First-principles data

With AM05, we obtain for Bi substituting for As in Rh2Ni2AsP (P4mm) (1 in 4) (remark: doubtful: it includes the strain energy of another functional's geometry) a substitutional energy of 2.27 eV.
With WC, we obtain for bismuth replacing antimony in ScSr2SbO6 (C2/m) (substitution level 1/4) (remark: doubtful: it includes the strain energy of another functional's geometry) a substitutional energy of 2.66 eV.
With r²SCAN+SOC, we obtain for rubidium replacing barium in InPt2Ba (P63/mmc) (substitution level 1/8) a substitutional energy of 1.85 eV.
With PET-OMat-S (machine-learned potential), we obtain for selenium replacing tellurium in Zr3Te2 (I4/mmm) (substitution level 1/10) (remark: doubtful: it includes the strain energy of another functional's geometry) a substitutional energy of -0.73 eV.
With optB88-vdW, we obtain for bromine replacing selenium (site 3 of 3) in Sc5TeSe5 (P-1) (substitution level 1/15) (remark: doubtful: it includes the strain energy of another functional's geometry) a substitutional energy of 0.46 eV.
Calculations on Sr substituting for Ba in Ba2UZnO6 (Fm-3m) (1 in 8) with r²SCAN+SOC yield a substitutional energy of 0.30 eV.
With PET-OMat-S (machine-learned potential), we obtain for arsenic replacing sulfur (2-fold site) in stibnite Sb2S3 (substitution level 1/24) (remark: doubtful: it includes the strain energy of another functional's geometry) a substitutional energy of 1.26 eV.
With HSE, we obtain for lithium replacing magnesium (4-fold site) in Mg9Si5 (P63/m) (substitution level 1/18) a substitutional energy of 0.12 eV.
With PET-OMat-S (machine-learned potential), we obtain for manganese replacing lithium in Li2KAs (Pmmn) (substitution level 1/32) a substitutional energy of 1.47 eV.
With optB88-vdW, we obtain for lead replacing indium in SnInBaH (P3m1) (substitution level 1/9) (remark: doubtful: it includes the strain energy of another functional's geometry) a substitutional energy of 0.89 eV.
Calculations on zinc replacing titanium in AlB2-type TiB2 (P6/mmm) (substitution level 1/8) with MS1 (remark: doubtful: it includes the strain energy of another functional's geometry) yield a substitutional energy of 4.94 eV.
With AM05, we obtain for bismuth replacing titanium (6-fold site) in AlTi3N2 MAX phase (substitution level 1/24) (remark: doubtful: it includes the strain energy of another functional's geometry) a substitutional energy of 9.92 eV.
With LDA, we obtain for manganese replacing nickel in Ni2MgP2 (I4/mmm) (substitution level 1/10) (remark: doubtful: it includes the strain energy of another functional's geometry) a substitutional energy of 0.00 eV.
With LDA, we obtain for bromine replacing selenium in Cu3AsSe4 (P-43m) (substitution level 1/16) (remark: doubtful: it includes the strain energy of another functional's geometry) a substitutional energy of -0.53 eV.
Calculations on silver replacing magnesium in MgSr2Ba (C2/m) (substitution level 1/8) with SevenNet-l3i5 (machine-learned potential) yield a substitutional energy of -0.40 eV.
Calculations on Sc substituting for Y in Y2NiAs2 (P63/mmc) (1 in 12) with PET-OMat-S (machine-learned potential) yield a substitutional energy of 0.47 eV.
Calculations on vanadium replacing chromium (site 1 of 2) in Cr3Se4 (P-1) (substitution level 1/12) with vdW-DF (remark: doubtful: it includes the strain energy of another functional's geometry) yield a substitutional energy of -0.56 eV.
Calculations on Ge substituting for Al (site 1 of 2) in MgZr12Al3 (P4/mmm) (1 in 6) with r²SCAN+rVV10 yield a substitutional energy of -0.32 eV.
Calculations on mercury replacing indium (4-fold site) in In3Zn4La2Mg (C222) (substitution level 1/9) with r²SCAN yield a substitutional energy of 0.42 eV.
Calculations on zirconium replacing calcium in CuPdCa2P2 (P-6m2) (substitution level 1/18) with HSE (remark: doubtful) yield a substitutional energy of -0.33 eV.
With HSE, we obtain for molybdenum replacing copper in chalcopyrite GaCuTe2 (substitution level 1/16) (remark: doubtful: it includes the strain energy of another functional's geometry) a substitutional energy of 3.82 eV.
With r²SCAN+D3(BJ), we obtain for silver replacing silicon in chalcopyrite MgSiAs2 (I-42d) (substitution level 1/16) a substitutional energy of 3.07 eV.
Calculations on zinc replacing copper in SnHgCu2S2Te2 (C2) (substitution level 1/8) with GGA-PBEsol yield a substitutional energy of -0.21 eV.
Calculations on boron replacing phosphorus (next to 2 Co, 1 Fe and 1 P) in CoFeP4 (P2/m) (substitution level 1/16) with r²SCAN yield a substitutional energy of 2.04 eV.